Computed values

amorphous In-Ga oxide (In:Ga = 1:5), O atom (bonded to 3 Ga; 2.93 Å from the defect) at interstitial H (charge -1; as H on metal; nearest metals In at 1.7 Å, Ga at 2.3 Å, Ga at 2.7 Å, Ga at 2.9 Å and Ga at 3.0 Å) by r2SCAN (remark: such values missed their lab check; a learned potential made the glass; usually not the lowest form at this charge; includes a lasting rearrangement of the glass) → ¹⁷O C_Q 5.92 MHz, EFG tensor asymmetry 0.63
clean Si0.5Ge0.5(001)-(2×1) surface, pseudomorphically strained to Si (−2.0% strain), reaction BH3(g) → BH2* + H* (dissociative adsorption; BH2 goes to the Ge atom and H to the Si atom) at the two atoms of one dimer (bare Si and bare Ge), in-plane supercell area 2.36 nm² by r2SCAN+rVV10 (remark: one random arrangement of the alloy) → transition-state interatomic distance of the B–Ge bond made in the reaction 2.01 Å, transition-state interatomic distance of the H–Si bond made in the reaction 1.52 Å, TS bond length of the B–H bond that is cleaved 1.93 Å, lower bound on the imaginary vibrational wavenumber of the transition state 331 1/cm
elementary reaction CH3NCCH* → CH3N* + CHC* on the Sc–Si termination of ScSi(010) (indices for a cell with c < a < b) by rev-vdW-DF2 (remark: not checked against measurements) → surface reaction energy ΔE, each adsorbate in its own cell 0.88 eV
α-cristobalite SiO2(101) with single silanols (one OH per surface Si) at 4.9 per nm², reaction O-MoCl4* + H2O2 → O-MoCl3(OOH)* + HCl (co-reactant's ligand exchange; following O-H* + MoCl5 → O-MoCl4* + HCl; the grafted Mo is bonded to one O of the surface), in-plane supercell area 1.63 nm² by r2SCAN+rVV10 (remark: other bonds change too) → zero-point correction to ΔE_rxn, from the separated reactants to the separated products -0.08 eV
oxygen vacancy with incorporated nitrogen near the interface between amorphous HfO2 and the amorphous InGaZn4O7 beneath it, 2.7 Å deep in a-InGaZn4O7, measured from interface 1 by r2SCAN (remark: one site in one model; includes a wider rearrangement of the stack; a lower state of another sort isn't counted; a lower structure may be missing; the passivant doesn't stay bonded at the defect; an unsure charge correction; its depth differs with its charge; not checked against measurements) → ΔE_pass relative to N2 molecules, E_F at mid-gap of a-InGaZn4O7 (negative = exothermic) 0.74 eV, reaction energy of passivation by NH3 with release of 3/2 H2, Fermi level at midgap of amorphous InGaZn4O7 (negative = exothermic) 1.73 eV
GaAs (space group F-43m) doped with 3.4×10²⁰ cm⁻³ B occupying 1.56% of the Ga sublattice, periodically repeated neutral dopants, lattice constants fixed at the undoped r2SCAN values, no SOC by LAK on r2SCAN geometries (remark: not checked against measurements) → cell volume times rms matrix element of the dopant potential between conduction states separated by 0.96 Å⁻¹ and lying 0.43 eV from the band edge 120 eV Å³
polar orthorhombic (Pca21) Hf0.5Zr0.5O2 with Y on 9.38% of the cation sites and V on 9.38% of the cation sites, fully relaxed, single Hf13Zr13Y3V3O64 SQS by HSE06 (remark: not checked against measurements; the polar phase is strongly distorted) → theoretical bandgap (counting any defect levels) 3.78 eV
amorphous HfO2 surface with OH at an areal density of 6.7 nm⁻², C atom (bonded to 3 H and F) of intact adsorbed CH3F, coverage = 0.84/nm2 by r2SCAN+rVV10 (remark: one small patch, and a learned potential made the glass) → length of the C–H bond 1.09 Å, length of the C–F bond 1.42 Å, vertical distance above the highest heavy atom of the adsorbate-free surface -1.1 Å